DFT results

crystal  symmetry  system  functional  remark  result
reaction 3 MoCl5(g) + 6 SiH3CH3(g) → Mo3Si(s) + 5 SiCl3CH3(g) + 17/2 H2(g) + CH4(g)  -  -  rev-vdW-DF2  this method missed its lab check, putting depositions too far uphill  electronic reaction energy -12.78 eV; reaction free energy with each gas at 1 bar (200 °C) -15.18 eV; reaction free energy with each gas at 1 bar (300 °C) -15.63 eV; reaction free energy with each gas at 1 bar (400 °C) -16.10 eV
Ga-doped polar orthorhombic Hf0.5Zr0.5O2 (Pca2₁) with Ga on 12.5% of cation sites and charge-compensating vacancies on 3.12% of O sites  -  stress-free, one Hf14Zr14Ga4O62 SQS, homogeneous ferroelectric reversal, oxygen shifting across the cation planes via the Pbcm phase  HSE06 on r²SCAN+rVV10 geometries  includes an atom's hop to another site  computed band gap (at the transition state) 5.08 eV
gas-phase dissociative ionization e⁻ + SiH2(OMe2) → SiH2 + Me2O⁺ + 2 e⁻  -  -  PBE0-D3(BJ)//ωB97X-D3(BJ)  not checked against measurements  thermochemical threshold energy at 0 K 10.46 eV
freestanding Hf0.5Zr0.5O2 membrane with (001) faces and 6 cation layers, derived from the polar oIII polymorph (Pca2_1)  -  polar axis c, Hf and Zr in alternate planes, at +3% biaxial strain, with 1 × (OH⁻ added on the positive face and H⁺ added on the negative face) per 28 Å² cell  r²SCAN on r²SCAN+rVV10 geometries  not checked against measurements; includes the effect of the field from its faces' net charge; rough, as the bare film leaves this phase  energy change from the bare film (per pair of charges put on the faces, taking up H2O, negative if favorable) -0.572 eV
gas-phase DEA pathway from La(NH2)3 to the fragment anion NH2⁻ and its neutral counterpart La(NH2)2  -  -  B2GP-PLYP-D3(BJ)//ωB97X-D3(BJ)  not checked against measurements  thermochemical threshold energy at 0 K 3.33 eV
CHCHC* → C2H2* + C* on Si-terminated TiSi2(111) in the C54 structure  -  -  rev-vdW-DF2  the saddle has no imaginary mode on a rigid slab  C-C distance in the transition state (breaking bond) 2.97 Å; net Bader charge on the adsorbate in the transition state -3.59 e; zero-point correction to the forward barrier -0.07 eV
gaseous Ni(OH)(Me-amd)  -  name: (N,N'-dimethylacetamidinato)(hydroxo)nickel  binary-encounter-Bethe (BEB) theory on Hartree-Fock orbitals with an ωB97M-V threshold  not checked against measurements; Hartree-Fock's electronic state may differ from DFT's  total electron-impact ionization cross section at 50 eV 16.0 Å²; total electron-impact ionization cross section at 70 eV 17.6 Å²; total electron-impact ionization cross section at 100 eV 17.8 Å²; total electron-impact ionization cross section at 200 eV 15.0 Å²; total electron-impact ionization cross section at 500 eV 9.36 Å²; total electron-impact ionization cross section at 1000 eV 5.84 Å²
the gas-phase dissociative electron attachment e⁻ + MoCl2(CO)2 → MoCl(CO)2⁻ + Cl  -  -  r²SCAN-D4//ωB97X-D3(BJ)  not checked against measurements  thermochemical threshold energy at 0 K 1.66 eV
amorphous In-Ga-Zn oxide (In:Ga:Zn = 1:3:2)  -  17 O atoms (those within 4 Å of the defect) at an O vacancy holding two H (charge 0; as two H on metals; the missing O was bonded to 1 In, 1 Ga and 2 Zn; nearest metals Zn at 1.7 Å, Ga at 1.9 Å, Zn at 2.3 Å, In at 2.4 Å and Zn at 3.5 Å)  DFT-r2SCAN  not checked against measurements; a learned potential made the glass  mean initial-state O 1s binding-energy shift (relative to the same atoms without the defect) 0.03 eV
wurtzite AlN with Sc on 50% of the cation sites  -  (0001) film at -3% biaxial strain, one quasi-random Al24Sc24N48 cell, uniform polarization reversal through the layered hexagonal structure  DFT-r2SCAN  -  spontaneous polarization (half the charge switched along c) 112.9 μC/cm²
interstitial Hf in amorphous Ru50Ta50  -  initial guess: largest voids, structure relaxed, mean across sites  PBEsol on r²SCAN geometries  the same calculation in r2SCAN missed its lab check; a learned potential made the glass; some hops end in hardly any well; single hops understate the barrier to diffusion  barrier of the easiest single hop 1.88 eV
free pair of neutral hydrogen and lithium atoms  -  collision treated classically, repulsive wall only, lowest state found, as a function of relative translational energy  scalar-relativistic MP2  not checked against measurements; less sure, as one determinant describes the pair poorly  momentum-transfer cross section (at 100 eV) 0.216 Å²; momentum-transfer cross section (at 300 eV) 0.0571 Å²
W  Im-3m  Ag migration by the vacancy mechanism, path: the lowest for long-range travel, on W's site, paired with a vacancy of W  RPBE  the same calculation in PBEsol missed its lab check  lowest principal value of the saddle's elastic dipole less the ground state's orientation average (positive if it expands the crystal) -2.9 eV; middle principal value of the saddle's elastic dipole less the ground state's orientation average (positive if it expands the crystal) 2.7 eV; highest principal value of the saddle's elastic dipole less the ground state's orientation average (positive if it expands the crystal) 5.8 eV
gas-phase dissociative electron attachment e⁻ + PdCp(OH) → PdCp⁻ (rearranged) + OH  -  -  ωB97M-V//ωB97X-D3(BJ)  not checked against measurements; a ground state's spin is unsure  thermochemical threshold energy at 0 K 1.30 eV
ferroelectric orthorhombic HfO2  -  interstitial H next to an O interstitial, charge-state-specific ground-state geometry  DFT-HSE06  not checked against measurements  relaxation volume (charge -1, Fermi level at the valence band top) 9.7 Å³; relaxation volume (charge -1, Fermi level at the conduction band bottom) 8.3 Å³; slope of the formation energy with tensile biaxial strain in the (001) plane (charge -1, Fermi level at the valence band top) -112 meV/%; slope of the formation energy with tensile strain under uniaxial stress along [100] (charge -1, Fermi level at the valence band top) -34 meV/%
dried amorphous SiO2, with strained, exposed Si and 1.4 free OH per nm²  -  butanethiol adsorbed, 1.45 nm² cell  rev-vdW-DF2//r²SCAN+rVV10  not checked against measurements; one patch of a glass that a learned potential made; the slab has a lower form  molecular adsorption energy (negative if bound) -1.13 eV